Within r2SCAN meta-GGA, NiHoGe2 in Cmcm is found to have an elongation of the equilibrium crystal shape of 1.23, an ECS flatness of 1.05, a Wulff area fraction of the main facet family of 52 %, a mean surface energy of the equilibrium morphology of 1.14 J m-2, an E_form (5 nm NP) of -0.580 eV per atom and an equilibrium morphology sphericity of 0.94. Within r2SCAN meta-GGA, Zr8N5 in P-4m2 is found to have an elongation of the equilibrium crystal shape of 1.01, an ECS flatness of 1, a Wulff area fraction of the main facet family of 57 %, a mean surface energy of the equilibrium morphology of 1.73 J m-2 and an E_form (5 nm NP) of -1.296 eV per atom. C16 FeZr2 was studied in r2SCAN meta-GGA, where its elongation of the equilibrium crystal shape equals 1.05, its ECS flatness equals 1, its Wulff area fraction of the main facet family equals 44.4 %, its mean surface energy of the equilibrium morphology equals 1.77 J m-2, its E_form (5 nm NP) equals 0.270 eV per atom and its equilibrium morphology sphericity equals 0.98. ZrMoGe in Pnma was studied in r2SCAN meta-GGA, where its elongation of the equilibrium crystal shape equals 1.06, its ECS flatness equals 1, its Wulff area fraction of the main facet family equals 27.6 %, its mean surface energy of the equilibrium morphology equals 2.11 J m-2, its E_form (5 nm NP) equals -0.358 eV per atom and its equilibrium morphology sphericity equals 0.95. Ru7TiO16 in Immm was studied in r2SCAN meta-GGA, where its elongation of the equilibrium crystal shape equals 1.21, its ECS flatness equals 1.062, its mean surface energy of the equilibrium morphology equals 1.31 J m-2, its E_form (5 nm NP) equals -1.320 eV per atom and its equilibrium morphology sphericity equals 0.88. CuGdSb2 in P4/nmm was studied in r²SCAN+rVV10, where its elongation of the equilibrium crystal shape equals 1, its ECS flatness equals 1.05, its Wulff area fraction of the main facet family equals 19 %, its mean surface energy of the equilibrium morphology equals 0.99 J m-2, its E_form (5 nm NP) equals -0.547 eV per atom and its equilibrium morphology sphericity equals 0.97. Within r2SCAN meta-GGA, KInMo6S6 in P-6 is found to have an elongation of the equilibrium crystal shape of 7.1, an ECS flatness of 1, a Wulff area fraction of the main facet family of 89 %, a mean surface energy of the equilibrium morphology of 0.22 J m-2, an E_form (5 nm NP) of -0.725 eV per atom and an equilibrium morphology sphericity of 0.65. Within r2SCAN meta-GGA, CaTa3S6 in P63/mcm (remark: with most of the surface rearranged) is found to have an elongation of the equilibrium crystal shape of 1, an ECS flatness of 1.369, a Wulff area fraction of the main facet family of 54 %, a mean surface energy of the equilibrium morphology of 0.95 J m-2, an E_form (5 nm NP) of -1.384 eV per atom and an equilibrium morphology sphericity of 0.93. Within r²SCAN+rVV10, Ta3S2 in Aem2 is found to have an elongation of the equilibrium crystal shape of 1.71, an ECS flatness of 2.48, a Wulff area fraction of the main facet family of 58 %, a mean surface energy of the equilibrium morphology of 0.825 J m-2, an E_form (5 nm NP) of -0.732 eV per atom and an equilibrium morphology sphericity of 0.71. SnZr2C MAX phase was studied in r2SCAN meta-GGA, where its elongation of the equilibrium crystal shape equals 1.25, its ECS flatness equals 1, its Wulff area fraction of the main facet family equals 42 %, its mean surface energy of the equilibrium morphology equals 1.748 J m-2, its E_form (5 nm NP) equals -0.627 eV per atom and its equilibrium morphology sphericity equals 0.94. TbBr in R-3m was studied in r²SCAN+rVV10, where its elongation of the equilibrium crystal shape equals 1, its ECS flatness equals 4.6, its Wulff area fraction of the main facet family equals 71 %, its mean surface energy of the equilibrium morphology equals 0.27 J m-2, its E_form (5 nm NP) equals -1.367 eV per atom and its equilibrium morphology sphericity equals 0.64. Within r²SCAN+rVV10, SnZnF6 in R-3 is found to have an elongation of the equilibrium crystal shape of 1.105, an ECS flatness of 1, a Wulff area fraction of the main facet family of 97 %, a mean surface energy of the equilibrium morphology of 0.55 J m-2, an E_form (5 nm NP) of -2.662 eV per atom and an equilibrium morphology sphericity of 0.82. Within r2SCAN meta-GGA, Ta8Fe in I4/mmm is found to have an elongation of the equilibrium crystal shape of 1.01, an ECS flatness of 1, a mean surface energy of the equilibrium morphology of 2.644 J m-2, an E_form (5 nm NP) of 0.379 eV per atom and an equilibrium morphology sphericity of 0.96. Sc2Te in Pnma was studied in r²SCAN+rVV10, where its elongation of the equilibrium crystal shape equals 1.02, its ECS flatness equals 1.17, its Wulff area fraction of the main facet family equals 17 %, its mean surface energy of the equilibrium morphology equals 1.157 J m-2, its E_form (5 nm NP) equals -0.737 eV per atom and its equilibrium morphology sphericity equals 0.96. Within r²SCAN+rVV10, Cd3MgTe4 in P-43m is found to have an elongation of the equilibrium crystal shape of 1, an ECS flatness of 1, a Wulff area fraction of the main facet family of 88.8 %, a mean surface energy of the equilibrium morphology of 0.40 J m-2, an E_form (5 nm NP) of -0.534 eV per atom and an equilibrium morphology sphericity of 0.93. Within r²SCAN+rVV10, InAsTe2 in R3m is found to have an elongation of the equilibrium crystal shape of 1.08, an ECS flatness of 1, a Wulff area fraction of the main facet family of 34 %, a mean surface energy of the equilibrium morphology of 0.327 J m-2, an E_form (5 nm NP) of 0.018 eV per atom and an equilibrium morphology sphericity of 0.96. Within r2SCAN meta-GGA, NbTi3N4 in Pm-3m is found to have an elongation of the equilibrium crystal shape of 1, an ECS flatness of 1, a Wulff area fraction of the main facet family of 100 %, a mean surface energy of the equilibrium morphology of 1.491 J m-2 and an E_form (5 nm NP) of -1.595 eV per atom. Within r2SCAN meta-GGA, CrP4 in C2/c is found to have an elongation of the equilibrium crystal shape of 1.22, an ECS flatness of 1.189, a Wulff area fraction of the main facet family of 46 %, a mean surface energy of the equilibrium morphology of 0.70 J m-2 and an E_form (5 nm NP) of -0.215 eV per atom. Within r2SCAN meta-GGA, Ga2Co5Mn in I4/mmm is found to have an elongation of the equilibrium crystal shape of 1.034, an ECS flatness of 1, a mean surface energy of the equilibrium morphology of 2.04 J m-2, an E_form (5 nm NP) of 0.045 eV per atom and an equilibrium morphology sphericity of 0.95. Hf3CeO8 in P-1 was studied in r2SCAN meta-GGA, where its elongation of the equilibrium crystal shape equals 1.08, its ECS flatness equals 1.052, its Wulff area fraction of the main facet family equals 26 %, its mean surface energy of the equilibrium morphology equals 1.13 J m-2, its E_form (5 nm NP) equals -3.602 eV per atom and its equilibrium morphology sphericity equals 0.89. Within r2SCAN meta-GGA, Pd3EuO4 in Pm-3n is found to have an elongation of the equilibrium crystal shape of 1, an ECS flatness of 1, a mean surface energy of the equilibrium morphology of 1.289 J m-2, an E_form (5 nm NP) of -1.270 eV per atom and an equilibrium morphology sphericity of 0.95. ZnCu6Ge in P-6m2 was studied in r²SCAN+rVV10, where its elongation of the equilibrium crystal shape equals 1.07, its ECS flatness equals 1, its Wulff area fraction of the main facet family equals 40 %, its mean surface energy of the equilibrium morphology equals 1.55 J m-2, its E_form (5 nm NP) equals 0.111 eV per atom and its equilibrium morphology sphericity equals 0.94. Within r²SCAN+rVV10, Ni2TaTe3 in P2_1/m is found to have an elongation of the equilibrium crystal shape of 1.46, an ECS flatness of 3.265, a Wulff area fraction of the main facet family of 61 %, a mean surface energy of the equilibrium morphology of 0.40 J m-2, an E_form (5 nm NP) of -0.279 eV per atom and an equilibrium morphology sphericity of 0.68. SnHg2Er in P4/mmm was studied in r²SCAN+rVV10, where its elongation of the equilibrium crystal shape equals 1, its ECS flatness equals 1.065, its Wulff area fraction of the main facet family equals 34 %, its mean surface energy of the equilibrium morphology equals 0.99 J m-2, its E_form (5 nm NP) equals -0.291 eV per atom and its equilibrium morphology sphericity equals 0.96. Ni in Fm-3m was studied in r2SCAN meta-GGA, where its elongation of the equilibrium crystal shape equals 1, its ECS flatness equals 1, its mean surface energy of the equilibrium morphology equals 2.269 J m-2, its E_form (5 nm NP) equals 0.191 eV per atom and its equilibrium morphology sphericity equals 0.93. Experimentally, it has a mean surface energy of 1.81 J/m² (solid-vapor, at the melting point). Within r²SCAN+rVV10, In4SbTe3 in I4/mmm is found to have an elongation of the equilibrium crystal shape of 1.02, an ECS flatness of 1, a mean surface energy of the equilibrium morphology of 0.42 J m-2 and an E_form (5 nm NP) of -0.229 eV per atom. Within r2SCAN meta-GGA, Zr2Hf2C3 in C2/m is found to have an elongation of the equilibrium crystal shape of 1, an ECS flatness of 1.095, a Wulff area fraction of the main facet family of 59 %, a mean surface energy of the equilibrium morphology of 1.96 J m-2, an E_form (5 nm NP) of -0.691 eV per atom and an equilibrium morphology sphericity of 0.84. Ga2La4O9 in P2_1/c was studied in r²SCAN+rVV10, where its elongation of the equilibrium crystal shape equals 1.26, its ECS flatness equals 1.05, its Wulff area fraction of the main facet family equals 53 %, its mean surface energy of the equilibrium morphology equals 1.05 J m-2, its E_form (5 nm NP) equals -3.112 eV per atom and its equilibrium morphology sphericity equals 0.87. Within r2SCAN meta-GGA, orthorhombic TiGd2O5 is found to have an elongation of the equilibrium crystal shape of 1.21, an ECS flatness of 1.126, a Wulff area fraction of the main facet family of 51 %, a mean surface energy of the equilibrium morphology of 1.00 J m-2, an E_form (5 nm NP) of -3.546 eV per atom and an equilibrium morphology sphericity of 0.88. Al2EuSe4 in Cccm was studied in r2SCAN meta-GGA, where its elongation of the equilibrium crystal shape equals 1.84, its ECS flatness equals 1.07, its Wulff area fraction of the main facet family equals 73 %, its mean surface energy of the equilibrium morphology equals 0.30 J m-2, its E_form (5 nm NP) equals -1.369 eV per atom and its equilibrium morphology sphericity equals 0.811. In6Nb2Cs13As10 in P-1 was studied in r²SCAN+rVV10, where its elongation of the equilibrium crystal shape equals 1.35, its ECS flatness equals 1.172, its Wulff area fraction of the main facet family equals 22 %, its mean surface energy of the equilibrium morphology equals 0.26 J m-2, its E_form (5 nm NP) equals -0.551 eV per atom and its equilibrium morphology sphericity equals 0.88. Zn2SiO4 phase II was studied in r2SCAN meta-GGA, where its elongation of the equilibrium crystal shape equals 1, its ECS flatness equals 1.01, its Wulff area fraction of the main facet family equals 59 %, its mean surface energy of the equilibrium morphology equals 1.139 J m-2, its E_form (5 nm NP) equals -2.141 eV per atom and its equilibrium morphology sphericity equals 0.91.